Calculated properties

| crystal | space group | case | functional | remark | result | observed |
|---|---|---|---|---|---|---|
| NaO | Cmce | - | GGA-PBE | - | modulus of rigidity 24 GPa; tensile modulus 61 GPa | - |
| lithium zinc sulfide (Li<sub>2</sub>ZnS<sub>2</sub>) | P3m1, #156 | - | r²SCAN | - | net spin moment 0.00 Bohr magnetons per atom | - |
| lithium tin sulfide (Li<sub>4</sub>SnS<sub>4</sub>) | I4<sub>1</sub>/amd, #141 | - | r²SCAN | - | ρ 2.62 g/cm^3; atomisation energy per atom 3.50 eV/atom | Li4SnS4 (orthorhombic, Pnma): density 2.552 g/cm³ (X-ray density) |
| copper manganese chloride (CuMnCl<sub>4</sub>) | C2/c, #15 | - | r²SCAN | - | mean atomic volume 22.8 Å3/atom | - |
| Ti3CoB2 | Amm2 | - | r²SCAN | the magnetic order is undecided | net spin moment 0.00 Bohr magnetons per atom | - |
| Re<sub>3</sub>SiAs<sub>6</sub> | Fmm2, #42 | element: Si | PET-MAD, harmonic (on a structure that the potential relaxed and DFT didn't) | - | MLIP-predicted lowest ω<sub>opt</sub>(Γ) (< 0 if imaginary) 105 cm⁻¹; MLIP highest zone-center phonon frequency without the non-analytical correction 308 cm⁻¹; lowest phonon frequency at cell-doubling wavevectors from a machine-learning potential (negative if imaginary) 68 cm⁻¹; MLIP minimum phonon frequency ω<sub>min</sub> (negative if imaginary, otherwise 0) 0 cm⁻¹; highest phonon wavenumber calculated with a machine-learning force field 308 cm⁻¹; mean phonon frequency ⟨ω⟩ (MLIP) 184 cm⁻¹ | - |
| CeNiPd4As3 | Cmcm | - | r²SCAN | - | net spin moment 0.00 Bohr magnetons per atom | - |
| Ca7Mn3F20 | P2/m | - | r²SCAN+U | - | maximum local magnetic moment 4.42 μB; J<sub>s</sub> 0.00 T; energy of the lowest non-ferromagnetic order relative to the ferromagnetic state -2 meV per magnetic atom | - |